Calculations on La4AsTe7 in P-4m2 with DFT-LDA yield a density of states N(E) averaged over approximately EF ± 0.4 eV of 0.203 states/eV per atom.
Calculations on ReMoS2Te2 in Cm (+2.4% shear deformation between [001] and [010]) with HSE06+D3(BJ) yield a density of states N(E) averaged over approximately EF ± 0.4 eV of 0.160 states/eV per atom.
With r2SCAN meta-GGA, we obtain for PtPdB in Fdd2 a density of states N(E) averaged over approximately EF ± 0.4 eV of 0.248 states/eV per atom and a relative energy vs. Pmn21 ordering of -8.759 meV/atom.
With r2SCAN+SOC, we obtain for ZrCrSi4C6 in Pmm2 a density of states N(E) averaged over approximately EF ± 0.4 eV of 0.145 states/eV per atom, a largest on-site spin moment of 2.111 μB and a largest magnitude of the atomic orbital moment μL of 0.016 μB.
With r2SCAN meta-GGA, we obtain for Mg3Pb3Cu4In4 in Cm (Cm order with 88% unlike pairs) a density of states N(E) averaged over approximately EF ± 0.4 eV of 0.324 states/eV per atom.
Calculations on triiron boride in I-42m ((001) in-plane biaxial strain of +3%) with OFR2 yield a density of states N(E) averaged over approximately EF ± 0.4 eV of 0.727 states/eV per atom, a spin polarization near the Fermi level of -11.21 % and a largest on-site spin moment of 2.149 μB.
Calculations on SnReMo2S8 in Pmm2 (Pmm2 site ordering, fraction of unlike pairs = 0%) with HSEsol yield a density of states N(E) averaged over approximately EF ± 0.4 eV of 0.057 states/eV per atom.
With SOGGA, we obtain for C6GeSi5 in P3m1 a density of states N(E) averaged over approximately EF ± 0.4 eV of 0.130 states/eV per atom.